Calculated properties

We ran r2SCAN with half a core hole on an O atom (neighbours Ga at 1.84 Å (which has 4 O), Ga at 1.92 Å (4 O), In at 2.24 Å (5 O), In at 2.46 Å (6 O); 3.13 Å from the defect) at an O vacancy (charge +2; the missing O was bonded to 1 In, 1 Ga and 1 Zn; nearest metals Zn at 1.7 Å, In at 2.1 Å, Ga at 2.9 Å, Zn at 3.2 Å and Zn at 3.5 Å) in a-InGaZnO4 obtained at a quenching rate of 270 K ps⁻¹ (broadened by 1 eV, energy scale aligned to the experimental peak of ZnO) (remark: such values missed their lab check; a learned potential made the glass; includes a lasting rearrangement of the glass) and found that its leading-edge position of the O K-edge XAS at σ_abs = 0.25 Mb is 532.20 eV, its spectral centroid Ec of the oxygen K-edge absorption in the range 528 to 548 eV is 538.96 eV, its position of the 1st of 2 absorption peaks at the O K edge is 534.8 eV and its O K-edge absorption peak energy (2nd of 2 peaks) is 537.9 eV.
We ran r2SCAN with a full core hole on the O atom (of those within 4 Å) whose 1s level changes most at an O vacancy (charge 0) in amorphous In-Ga-Zn oxide (In:Ga:Zn = 1:1:4) (remark: such values missed their lab check; a learned potential made the glass; some sites may ionize in a larger cell; some sites include a lasting rearrangement of the glass) and found that its mean O K-edge absorption onset over 16 sites (cross-section threshold 0.25 Mb, 1 eV broadening, calibrated to the measured ZnO peak) is 531.88 eV, its photon energy at which the O K-edge absorption cross-section rises to 0.25 Mb (lowest of 16 sites, 1 eV broadening, calibrated on the experimental ZnO peak) is 531.25 eV, its highest site-resolved O K-edge NEXAFS onset (16 sites, threshold of 0.25 Mb, spectra broadened by 1 eV and calibrated to the experimental peak of ZnO) is 532.56 eV, its O K-edge NEXAFS onset scatter (1σ, N = 16 sites) is 0.40 eV, its O K-edge XANES onset at 0.25 Mb (mean of the 4 sites with 1 Ga and 3 Zn nearest neighbours, broadened by 1 eV, energy scale aligned to the measured ZnO peak) is 532.31 eV and its 4-site average of the K-shell photoabsorption threshold Eth of O in 4-fold Zn coordination (0.25 Mb crossing, 1 eV smearing, calibrated to the experimental ZnO peak position) is 531.84 eV.
We ran LAK with a full core hole on r2SCAN geometries on an O atom (neighbours Ga at 1.86 Å (which has 4 O), In at 2.08 Å (5 O), In at 2.09 Å (5 O)) in a-InGaZnO (In:Ga:Zn = 1:1:2) (quenched, defect-free, sample ID 3, 1 eV broadening applied, energy calibrant: measured ZnO peak) (remark: such values missed their lab check; a learned potential made the glass) and found that its leading-edge position of the O K-edge XAS at σ_abs = 0.25 Mb is 532.31 eV, its spectral centroid Ec of the oxygen K-edge absorption in the range 528 to 548 eV is 538.13 eV and its O K-edge absorption peak energy (single peak) is 533.9 eV.
When an O atom (of a hydroxyl; neighbours Zn at 2.04 Å (which has 4 O), In at 2.14 Å (6 O), Ga at 2.18 Å (5 O); H at 1.022 Å; 1.02 Å from the defect) at interstitial H (charge +1; as a hydroxyl; nearest metals Zn at 2.4 Å, Ga at 2.5 Å, In at 2.6 Å, In at 2.7 Å and In at 2.7 Å) in a-InGaZnO (In:Ga:Zn = 2:1:1) (broadened by 1 eV, energy scale aligned to the experimental peak of ZnO) is calculated with r2SCAN with a full core hole (remark: such values missed their lab check; a learned potential made the glass), the leading-edge position of the O K-edge XAS at σ_abs = 0.25 Mb is 533.23 eV, the spectral centroid Ec of the oxygen K-edge absorption in the range 528 to 548 eV is 539.51 eV, the position of the 1st of 2 absorption peaks at the O K edge is 535.8 eV and the O K-edge absorption peak energy (2nd of 2 peaks) is 540.4 eV.
We ran r2SCAN with half a core hole on an O atom (neighbours In at 2.06 Å (which has 5 O), In at 2.14 Å (5 O), In at 2.19 Å (6 O); 3.16 Å from the defect) at an O vacancy (charge 0; the missing O was bonded to 3 In and 1 Zn; nearest metals In at 2.0 Å, In at 2.4 Å, Zn at 2.6 Å, In at 2.8 Å and Zn at 3.4 Å) in In-Zn-O in the amorphous phase (In:Zn at. ratio 1:1) (broadened by 1 eV, energy scale aligned to the experimental peak of ZnO) (remark: such values missed their lab check; a learned potential made the glass) and found that its leading-edge position of the O K-edge XAS at σ_abs = 0.25 Mb is 530.58 eV, its spectral centroid Ec of the oxygen K-edge absorption in the range 528 to 548 eV is 538.02 eV, its position of the 1st of 2 absorption peaks at the O K edge is 533.9 eV and its O K-edge absorption peak energy (2nd of 2 peaks) is 537.8 eV.
When an O atom (neighbours Ga at 1.87 Å (which has 5 O), Ga at 1.89 Å (5 O), In at 2.07 Å (5 O); 3.64 Å from the defect) at an O vacancy (charge +2; the missing O was bonded to 3 In; nearest metals In at 1.9 Å, In at 2.3 Å, In at 2.4 Å, In at 3.1 Å and Ga at 3.2 Å) in In-Ga-O in the amorphous phase (In:Ga at. ratio 1:1) (broadened by 1 eV, energy scale aligned to the experimental peak of ZnO) is calculated with r2SCAN with a full core hole (remark: such values missed their lab check; a learned potential made the glass), the leading-edge position of the O K-edge XAS at σ_abs = 0.25 Mb is 532.04 eV, the spectral centroid Ec of the oxygen K-edge absorption in the range 528 to 548 eV is 539.00 eV, the position of the 1st of 2 absorption peaks at the O K edge is 534.2 eV and the O K-edge absorption peak energy (2nd of 2 peaks) is 540.9 eV.
When an O atom (neighbours Ga at 1.90 Å (which has 5 O), In at 2.09 Å (6 O), In at 2.14 Å (6 O)) in a-InGaZnO (In:Ga:Zn = 5:1:3) (quenched, defect-free, sample ID 3, 1 eV broadening applied, energy calibrant: measured ZnO peak) is calculated with LAK with a full core hole on r2SCAN geometries (remark: such values missed their lab check; a learned potential made the glass), the leading-edge position of the O K-edge XAS at σ_abs = 0.25 Mb is 531.88 eV, the spectral centroid Ec of the oxygen K-edge absorption in the range 528 to 548 eV is 538.50 eV, the position of the 1st of 2 absorption peaks at the O K edge is 534.9 eV and the O K-edge absorption peak energy (2nd of 2 peaks) is 540.0 eV.
We ran r2SCAN with half a core hole on an O atom (neighbours In at 2.06 Å (which has 6 O), In at 2.07 Å (5 O), Zn at 2.25 Å (5 O), In at 2.27 Å (6 O)) in a-InGaZnO (In:Ga:Zn = 5:1:6) (quenched, defect-free, sample ID 1, 1 eV broadening applied, energy calibrant: measured ZnO peak) (remark: such values missed their lab check; a learned potential made the glass) and found that its leading-edge position of the O K-edge XAS at σ_abs = 0.25 Mb is 531.56 eV, its spectral centroid Ec of the oxygen K-edge absorption in the range 528 to 548 eV is 538.45 eV, its position of the 1st of 2 absorption peaks at the O K edge is 534.0 eV and its O K-edge absorption peak energy (2nd of 2 peaks) is 539.7 eV.
We ran r2SCAN with half a core hole on the O atom (of those within 4 Å) whose 1s level changes most at an O vacancy (charge 0) in In-Zn-O in the amorphous phase (In:Zn at. ratio 1:3) (remark: such values missed their lab check; a learned potential made the glass; most sites may ionize in a larger cell; some sites aren't minima in HSE06; some sites include a lasting rearrangement of the glass) and found that its 3-site average of the K-shell photoabsorption threshold Eth of O in 4-fold Zn coordination (0.25 Mb crossing, 1 eV smearing, calibrated to the experimental ZnO peak position) is 531.82 eV, its intensity-weighted mean energy of O K-edge absorption in the 528–548 eV range, averaged over 16 sites, with spectra broadened by 1 eV and calibrated to the measured peak of ZnO is 538.53 eV, its lowest O K-edge XAS centroid among 16 sites (528–548 eV window, 1 eV broadening, aligned to the experimental peak of ZnO) is 537.94 eV, its O K-edge absorption centroid (528–548 eV, 1 eV broadening, calibrated to the measured ZnO peak, maximum over 16 sites) is 539.10 eV, its 1σ spread of the O K-edge absorption centroid over 16 sites is 0.35 eV and its O K-edge XANES centroid over 528–548 eV, mean of the 3 sites coordinated to 3 In and 1 Zn, with 1 eV broadening and energies calibrated to the measured ZnO peak is 538.21 eV.
When an O atom (of a hydroxyl; neighbours In at 2.07 Å (which has 5 O), In at 2.16 Å (6 O); H at 0.999 Å; 1.0 Å from the defect) at interstitial H (charge +1; as a hydroxyl; nearest metals In at 2.7 Å, In at 2.8 Å, In at 2.9 Å, In at 3.0 Å and In at 3.1 Å) in a-InGaZnO (In:Ga:Zn = 4:1:1) (broadened by 1 eV, energy scale aligned to the experimental peak of ZnO) is calculated with r2SCAN with half a core hole (remark: such values missed their lab check; a learned potential made the glass; includes a lasting rearrangement of the glass), the leading-edge position of the O K-edge XAS at σ_abs = 0.25 Mb is 533.26 eV, the spectral centroid Ec of the oxygen K-edge absorption in the range 528 to 548 eV is 539.92 eV, the position of the 1st of 3 absorption peaks at the O K edge is 534.8 eV, the O K-edge absorption peak energy (2nd of 3 peaks) is 537.8 eV and the position of the 3rd of 3 oxygen K-edge X-ray absorption peaks is 540.7 eV.
When an O atom (neighbours In at 2.11 Å (which has 5 O), In at 2.23 Å (4 O), In at 2.25 Å (5 O), In at 2.34 Å (5 O); 2.09 Å from the defect) at an O vacancy (charge +2; the missing O was bonded to 4 In; nearest metals In at 2.1 Å, In at 2.3 Å, In at 2.7 Å, In at 2.9 Å and In at 3.2 Å) in amorphous In-Ga-Zn oxide (In:Ga:Zn = 10:1:1) (1 eV broadening, energy scale calibrated to ZnO's measured peak) is calculated with r2SCAN with half a core hole (remark: such values missed their lab check; a learned potential made the glass), the leading-edge position of the O K-edge XAS at σ_abs = 0.25 Mb is 531.23 eV, the spectral centroid Ec of the oxygen K-edge absorption in the range 528 to 548 eV is 538.16 eV, the position of the 1st of 3 absorption peaks at the O K edge is 533.0 eV, the O K-edge absorption peak energy (2nd of 3 peaks) is 536.3 eV and the position of the 3rd of 3 oxygen K-edge X-ray absorption peaks is 538.0 eV.
We ran r2SCAN with a full core hole on an O atom (neighbours Ga at 1.82 Å (which has 4 O), Ga at 1.89 Å (4 O), Ga at 2.11 Å (5 O); 2.31 Å from the defect) at an O vacancy (charge +2; the missing O was bonded to 4 Ga; nearest metals Ga at 2.1 Å, Ga at 2.2 Å, Ga at 2.3 Å, Ga at 2.4 Å and Ga at 3.3 Å) in glassy Ga2O3 (broadened by 1 eV, energy scale aligned to the experimental peak of ZnO) (remark: such values missed their lab check; a learned potential made the glass) and found that its leading-edge position of the O K-edge XAS at σ_abs = 0.25 Mb is 532.57 eV, its spectral centroid Ec of the oxygen K-edge absorption in the range 528 to 548 eV is 538.48 eV, its position of the 1st of 3 absorption peaks at the O K edge is 534.3 eV, its O K-edge absorption peak energy (2nd of 3 peaks) is 538.4 eV and its position of the 3rd of 3 oxygen K-edge X-ray absorption peaks is 545.1 eV.
When an O atom (of a hydroxyl; neighbours Zn at 1.97 Å (which has 4 O), In at 2.11 Å (6 O); H at 0.984 Å; 0.98 Å from the defect) at interstitial H (charge +1; as a hydroxyl; nearest metals Zn at 2.5 Å, In at 2.7 Å, Zn at 2.8 Å, Ga at 3.0 Å and Zn at 3.0 Å) in amorphous In-Ga-Zn oxide (In:Ga:Zn = 1:3:2) (1 eV broadening, energy scale calibrated to ZnO's measured peak) is calculated with r2SCAN with half a core hole (remark: such values missed their lab check; a learned potential made the glass), the leading-edge position of the O K-edge XAS at σ_abs = 0.25 Mb is 533.61 eV, the spectral centroid Ec of the oxygen K-edge absorption in the range 528 to 548 eV is 539.94 eV, the position of the 1st of 2 absorption peaks at the O K edge is 534.8 eV and the O K-edge absorption peak energy (2nd of 2 peaks) is 540.4 eV.
We ran LAK with a full core hole on r2SCAN geometries on an O atom (neighbours In at 2.11 Å (which has 6 O), In at 2.13 Å (6 O), In at 2.19 Å (6 O), In at 2.37 Å (6 O)) in a-InGaZnO (In:Ga:Zn = 3:1:1) (quenched, defect-free, sample ID 3, 1 eV broadening applied, energy calibrant: measured ZnO peak) (remark: such values missed their lab check; a learned potential made the glass) and found that its leading-edge position of the O K-edge XAS at σ_abs = 0.25 Mb is 531.59 eV, its spectral centroid Ec of the oxygen K-edge absorption in the range 528 to 548 eV is 538.47 eV, its position of the 1st of 4 absorption peaks at the O K edge is 533.4 eV, its O K-edge absorption peak energy (2nd of 4 peaks) is 537.5 eV, its position of the 3rd of 4 oxygen K-edge X-ray absorption peaks is 541.3 eV and its O K-edge XANES peak energy (peak 4 of 4) is 545.5 eV.
When an O atom (neighbours Ga at 1.88 Å (which has 4 O), Zn at 1.98 Å (4 O), Zn at 2.10 Å (4 O), In at 2.25 Å (5 O)) in a-InGaZnO (In:Ga:Zn = 1:3:6) (quenched, defect-free, sample ID 2, 1 eV broadening applied, energy calibrant: measured ZnO peak) is calculated with r2SCAN with a full core hole (remark: such values missed their lab check; a learned potential made the glass), the leading-edge position of the O K-edge XAS at σ_abs = 0.25 Mb is 532.41 eV, the spectral centroid Ec of the oxygen K-edge absorption in the range 528 to 548 eV is 538.33 eV, the position of the 1st of 3 absorption peaks at the O K edge is 534.0 eV, the O K-edge absorption peak energy (2nd of 3 peaks) is 537.2 eV and the position of the 3rd of 3 oxygen K-edge X-ray absorption peaks is 542.4 eV.
We ran LAK with a full core hole on r2SCAN geometries on an O atom (neighbours Ga at 1.82 Å (which has 4 O), Zn at 1.95 Å (4 O), In at 2.23 Å (5 O)) in a-InGaZnO (In:Ga:Zn = 4:2:3) (quenched, defect-free, sample ID 2, 1 eV broadening applied, energy calibrant: measured ZnO peak) (remark: such values missed their lab check; a learned potential made the glass) and found that its leading-edge position of the O K-edge XAS at σ_abs = 0.25 Mb is 531.82 eV, its spectral centroid Ec of the oxygen K-edge absorption in the range 528 to 548 eV is 538.45 eV, its position of the 1st of 3 absorption peaks at the O K edge is 535.0 eV, its O K-edge absorption peak energy (2nd of 3 peaks) is 540.0 eV and its position of the 3rd of 3 oxygen K-edge X-ray absorption peaks is 543.4 eV.